Computed values

W6AlSi [Pm-3] by DFT (PBEsol) -> K0 282 GPa